Calculated properties

(100) germanium with a 2×1 dimer reconstruction and every dimer atom singly H-terminated, etch step (*Ge)2(*GeH)GeBr + HCl(g) → (*Ge)2GeBrCl + *GeH2 (HCl breaking the Ge-Ge dimer bond), lateral cell size: 1.28 nm² | r2SCAN+rVV10 | Ge-Cl distance at the transition state (a bond that the reaction forms) 3.26 Å | Ge-H distance at the transition state (a bond that the reaction forms) 1.79 Å | scissile Cl–H bond length in the transition structure 1.92 Å | TS bond distance of the Ge–Ge bond cleaved in the reaction 3.11 Å | lower limit of the transition-state imaginary vibrational frequency 679 cm-1
Al2O3(1-102) (α phase, clean surface), ordered monolayer of the sulfonic acid C4H10O3S (R-SO3H → RSO3* + H*, R = butyl, H* on a surface anion), 4.11 × 10¹⁴ molecules/cm², 1 per cell | rev-vdW-DF2 (remark: this kind of calculation missed its lab check; such changes were mostly too negative) | work function change upon coating (vacuum level shift, no band bending) -1.16 eV
4H-SiC (P63mc), F on C's site next to Ge on Si's site, 4H polytype, charge 0, spin 1/2, on the hexagonal site of Si and the quasi-cubic site of C, about C1 symmetry, nucleus: F with 1 Si at 1.65 Å, part of the defect, 2.27 Å from the atom with the most spin | DD-PBE0 on HSE06 geometries | Fermi contact hyperfine constant for ¹⁹F 146 MHz | axial component b of the fluorine-19 hyperfine interaction (A∥ = a_iso + 2b) 14.6 MHz | local spin population from Voronoi analysis 0.017 electrons
a shorted capacitor of wurtzite Zn0.67Mg0.33O (0001) between N-ended VN(111) electrodes, 8 cation planes thick, ordered alloy with zigzag chains of the rarer cation, rock-salt VN strained to fit the film, abrupt single-domain model | spin-polarized r2SCAN+rVV10 on geometries relaxed without spin (remark: the same calculation in r2SCAN+rVV10 missed its lab check; an electrode reconstructed; includes any change in the interface's bonding) | switching-induced shift of the electron injection barrier (P away from minus toward the electrode) -0.54 eV